Within TASK, Ga vacancy near the pseudomorphic Al0.5Ga0.5N/GaN(0001) interface (interface 1: Ga-polar GaN(0001) against Al0.5Ga0.5N, site 1.0 Å into GaN with 4 N neighbours) (remark: one site in one model; the defect moves or rebonds away from this site; a broken-symmetry spin state; the same calculation in HSE06 missed its lab check) is found to have an effective correlation energy U (charge +1) of 0.39 eV.
the aqueous oxidation of the Si-Si bond of SiHF2-SiH3 (a cluster model of silicon) by H2O2 with NH3 (3 further explicit waters, etchant at 1 mol/L, its parts already together, multistep oxidation) was studied in DLPNO-CCSD(T)/CBS//B3LYP-D4 plus ωB97M-V/SMD solvation (remark: this method missed its lab check; the change with temperature is unreliable), where its log10 of the Eyring rate per bond in s⁻¹ (80 °C, 1 mol/L of preassociated etchant) equals 5.9.
one additional Ar atom incorporated in an amorphous WSi2 matrix (in one cell, at the highest saddle of the easiest endless path, with nearby atoms W 2.53, Si 2.72, Si 2.76, W 2.78 Å away, without zero-point energy) was studied in PBEsol on rescaled r²SCAN geometries (remark: not checked against measurements; a site's energy may be too low, if the glass itself settled; a most stable site has a host atom moved to another place, and a lower one may have been missed; for H in metallic glasses such barriers are mostly above the measured ones; a learned potential made the glass), where its activation energy of diffusion equals 4.16 eV.
Within ωB97M-V//ωB97X-D3(BJ), the gas-phase dissociative ionization e⁻ + CoCp(CO)(OH2) → Co(CO)(OH2) + Cp⁺ + 2 e⁻ (remark: not checked against measurements; a ground state's spin is unsure) is found to have a thermochemical threshold energy at 0 K of 11.38 eV.
Within optB86b-vdW on r²SCAN geometries, a La_{Mo} center in Mo (Im-3m, cubic) (remark: not checked against measurements) is found to have a solution energy (against bulk La) of 2.75 eV.
Within HSE06 on r²SCAN geometries, a Zn atom (bonded to 4 O at 1.88 to 2.32 Å) in amorphous In-Ga-Zn oxide (In:Ga:Zn = 1:1:2) (defect-free, quenched sample 7) (remark: such values missed their lab check; a learned potential made the glass) is found to have a quadrupole coupling C_Q of ⁶⁷Zn of 34.3 MHz.
Within r²SCAN+rVV10, the band of the antisymmetric deformation of CH3 bonded to N (mixed with the umbrella of CH3 bonded to N; the higher in wavenumber of 2 such; 15 modes per cell) at the reacting site after the step Ti(NMe2)4 → Ti(NMe2)3* + NMe2* on bare ruthenium (0001) substrate (in-plane cell area of 1.0 nm²) (remark: such values missed their lab check in r2SCAN+rVV10; the product may have lower forms) is found to have a harmonic wavenumber of the band's lowest mode of 1414 cm-1 and a harmonic wavenumber of the band's highest mode of 1495 cm-1.
Within r²SCAN+rVV10, the reaction C5H5* → C5H4* + H* (ligand's decomposition on a metal; following CpH → C5H5* + H) on clean copper (111) surface (A = 0.88 nm² per surface cell) (remark: not checked against measurements) is found to have a reaction energy of 1.08 eV.
near-interfacial interstitial C in a stack of nitrided SiO2 on the polar faces of 4H-SiC (0.6 Å into the amorphous SiO2 from interface 2, the C face, (000-1), of 4H-SiC against nitrided SiO2, bonded to 1 N + 1 O + 1 Si at charge +2, bonded to 1 N + 1 O + 2 Si at charge -2) was studied in HISS (remark: one site in one model; shallow levels aren't counted; includes a wider rearrangement of the stack), where its stable charge with the Fermi level at the VBM of 4H-SiC equals 0.00 e and its stable charge with the Fermi level at the CBM of 4H-SiC equals -1 e.
The band of the antisymmetric Si-C stretch of CH3 bonded to Si (mixed with the rock of CH3 bonded to Si; 2 modes per cell) at the reacting site after the step SiMe3(NMe2) → SiMe3* + NMe2* on bare h-La2O3(0001) (in-plane cell area of 1.2 nm²) was studied in r²SCAN+rVV10 (remark: the product may have lower forms), where its mean length of the stretching bonds equals 1.870 Å, its Cartesian force constant between the bond's two atoms (along the bond) equals 14.4 eV/Å² and its share of the named motion in the band equals 52 %.
The band of the O-H stretch of hydrogen-bonded OH bonded to two Al (one mode per cell) at the reacting site before the step Ru(chd)(CO)3 → Ru(chd)(CO)2* + CO (chd = 1,3-cyclohexadiene) on OH-terminated α-Al2O3(0001) with 15.3 bridging OH nm⁻² (in-plane cell area of 1.4 nm²) was studied in r²SCAN+rVV10 (remark: such values missed their lab check in r2SCAN+rVV10), where its harmonic wavenumber equals 3584 cm-1 and its harmonic wavenumber with D in place of H equals 2609 cm-1.
the reaction dmap* → CH3CHCH2N(CH3)CH3* + O* on Ni/Si-terminated NiSi(010) (axes b < a < c) (dmap: 1-dimethylamino-2-propoxide) was studied in r²SCAN+rVV10//rev-vdW-DF2 (remark: not checked against measurements), where its reaction energy (each species adsorbed separately) equals -1.32 eV.
The Sc_{Hf}-F_{O} associate in baddeleyite-type HfO2 (charge +1, spin 1/2, on the O site with 3 Hf at a mean 2.08 Å, about C1 symmetry, nucleus: F with 2 Hf at 2.15 to 2.27 Å and 1 Sc at 2.19 Å, part of the defect, 2.78 Å from the atom with the most spin) was studied in HSE06, where its net spin on the atom (in its Voronoi cell) equals 0.006 electrons and its net p spin on the atom (in its PAW sphere) equals 0.005 electrons.
Within r²SCAN+rVV10, the etch step F2(g) → 2 F (near the surface, with no covalent bond to it), with none of the surface's bonds parted, where those two aren't free atoms, but lie 2.0 Å apart as the molecule's anion (the first reaction of F2 near the C-C back bond of (*C)2(*CH)CH) on 2×1 dimer-reconstructed diamond(100) surface, one H per dimer atom (surface area of 1.01 nm² per cell) (remark: this method missed its lab check on barriers; another bond may react more easily; no saddle was found) is found to have an activation barrier (from the start of the path) of 0.00 eV.
F_O in amorphous In-Ga-Zn-O (In:Ga:Zn = 3:2:1) (at an O site with original bond lengths of 1.86 and 1.95 Å (Ga–O) and 2.15 Å (In–O)) was studied in HSE06 (remark: a learned potential made the glass; not checked against measurements; one site in one model; a lower form exists; includes a lasting rearrangement of the glass), where its Fermi level, counted upwards from the conduction band minimum, at which the ion takes two electrons and parts into a neutral O vacancy and a distant ion (charge +1) equals 0.92 eV.
Within transition-state theory on r²SCAN+rVV10, a single Cu adatom at a close-packed step of Au(100) (remark: this method missed its lab check on barriers) is found to have a rate per path of hopping along the step's foot (25 °C) of 1500 s⁻¹, a rate per path of hopping along the step's foot (100 °C) of 120000 s⁻¹, a rate per path of hopping along the step's foot (250 °C) of 1.8e+07 s⁻¹ and a rate per path of hopping along the step's foot (400 °C) of 3e+08 s⁻¹.